Simulation summary

A neutral S antisite on the Se site (SSe) in tetragonal Zn4S2SeTe (I-4) (32-atom supercell, referenced to the pure elements) was studied in r²SCAN, where its energy of formation equals -0.19 eV.

Lu substituting for In (site 1 of 2) in bixbyite In2O3 (Ia-3) (1 in 16) was studied in r2SCAN+D3(BJ), where its energy of substitution equals -4.72 eV.